{"compound": "fluorinated monoclinic HfO2(001), with 7.6 bridging F per nm², after adsorbing 7.6 HF per nm²", "system": "1.05 nm² cell", "method": "HSE06//r2SCAN+rVV10", "remark": "a rebuilt layer, which a real surface needn't reach; the starting surface has a lower form", "vacuum-referenced valence-band maximum (VBM) of the slab [eV]": -8.55, "CBM of the slab vs. vacuum [eV]": -2.74}
{"compound": "Ca and Si co-doped wurtzite Al0.75Sc0.25N (2.08% and 2.08% of cation sites, respectively)", "system": "stress-free, one quasi-random Al34Sc12SiCaN48 cell", "method": "DFT-HSE06", "remark": "this method missed its lab check", "calculated E_gap (counting any defect levels) [eV]": 4.7}
{"compound": "acetone adsorbed on bare RuO2(110)", "system": "coverage 0.85 per nm², intact", "method": "rev-vdW-DF2", "shortest O-Ru bond length between adsorbate and surface [Å]": 2.10}
{"compound": "(10-10) surface of AlN with one NH2 group bound to each outermost aluminum atom and one hydrogen atom to each outermost nitrogen atom", "system": "Al atom (in C2H5Al; bonded to C, and to 3 N of the surface) of the adsorbed product of the step N-H* + N-AlEt2* → (N)2AlEt* + C2H6 (earlier: AlEt3 monomer binds at N-H and loses Et as C2H6), coverage 1.08 per nm²", "method": "PBEsol ΔSCF on r2SCAN+rVV10 geometries", "remark": "not checked against measurements; the product may have lower forms", "Al 2p3/2 BE shift vs. Al bonded to 3 C in AlEt3(g) [eV]": -1.59}
{"compound": "hydroxylated α-Al2O3(0001) with a bridging OH density of 15.3 nm⁻²", "system": "band of the O-H stretch of weakly hydrogen-bonded OH bonded to two Al (one mode per cell) at the reacting site before the step O-HfCl3* + H2O → O-HfCl2(OH)* + HCl (earlier: HfCl4 binds at O-H and loses Cl as HCl), 1.4 nm² cell", "method": "r2SCAN+rVV10", "remark": "such values missed their lab check in r2SCAN+rVV10; rough for a hydrogen-bonded group", "anharmonic vibrational frequency in the Morse approximation [1/cm]": 3538}
{"compound": "pristine Ir(111)", "system": "O atom (bonded to C, and to Ir of the surface; accepting an H bond from O) of intact adsorbed acetylacetone (enol), coverage 0.98 per nm²", "method": "r2SCAN ΔSCF on r2SCAN+rVV10 geometries", "remark": "its lab check passed, but had no case like this", "O 1s binding energy (referenced to the Fermi level, calibrated to one measured line) [eV]": 530.32}
{"compound": "isolated system of one neutral phosphorus atom and one neutral yttrium atom", "system": "lowest electronic state found, the interaction energy over the bare nuclei's repulsion", "method": "scalar-relativistic r2SCAN", "remark": "not checked against measurements", "Coulomb screening function at an internuclear distance of 1.8 Å": 0.000228, "Coulomb screening function at an internuclear distance of 2 Å": -0.000496, "Coulomb screening function at an internuclear distance of 2.2 Å": -0.000834}
{"compound": "clean (100) facet of the cubic polymorph of TaN (distorted structure)", "system": "O atom (in OH; bonded to H, and to Ta of the surface; donating an H bond to O; one of 2 alike) of reacted H2O2 (split into 2 × OH (on Ta)), coverage 0.65 per nm²", "method": "PBEsol ΔSCF on r2SCAN+rVV10 geometries", "remark": "not checked against measurements; the thin slab distorts; the surface is metastable, as it has a lower form; the slab is probably too thin, so it may be 0.4 eV off; other products may be lower", "shift in oxygen 1s binding energy from that of oxygen bonded to hydrogen and oxygen in H2O2 vapour, once the work function of the surface without the adsorbate is added [eV]": -6.50}
{"compound": "gas-phase reaction NbBr5 + N2H4 → Nb(NH2NH)Br4 + HBr", "method": "ωB97M-V//ωB97X-D3(BJ)", "Eckart tunneling coefficient of the highest-lying transition state at 100 °C": 1, "Eckart tunneling coefficient of the highest-lying transition state at 200 °C": 1, "Eckart tunneling coefficient of the highest-lying transition state at 300 °C": 1, "Eckart tunneling coefficient of the highest-lying transition state at 400 °C": 1}
{"compound": "pristine Co(0001)", "system": "surface Co atom (bonded to 9 Co, and to O and C of the adsorbate; 0.1 Å above the adsorbate-free surface's top heavy atom; one of 2 alike) beside reacted W(CO)6 (split into C5O5W (on Co) and CO (on Co)), coverage 1.19 per nm²", "method": "r2SCAN ΔSCF on r2SCAN+rVV10 geometries", "remark": "its lab check passed, but had no case like this; other products may be lower; about the mean of a spin-split line", "cobalt 2p3/2 core-electron binding energy shift (ΔCEBE) from the same level in the substrate [eV]": -0.14, "initial-state term of ΔE_B(Co 2p3/2) relative to the substrate line [eV]": -0.15, "final-state (screening) contribution to the Co 2p3/2 binding energy shift from the substrate line [eV]": 0.01}
{"compound": "RuO4 adsorbed on the clean TiN(100) surface", "system": "coverage 0.86 per nm², intact", "method": "r2SCAN+rVV10", "remark": "this method missed its lab check; partly dissociated, with a bond stretched by over 18%", "E_ads (negative for stable adsorption) [eV]": -8.75}
{"compound": "aqueous-phase reaction [Hf(OH)2(H2O)6]²⁺ + NH2OH → [Hf(NH2O)(OH)(H2O)5]²⁺ + 2 H2O", "system": "ligand, in any protonation state: hydroxylamine", "method": "r2SCAN-D4/SMD//B3LYP-D4 with no outer waters", "remark": "not checked against measurements, and ωB97M-V/SMD's mean absolute error on binding constants is 8.1 log units", "log K at 25 °C": 7.0}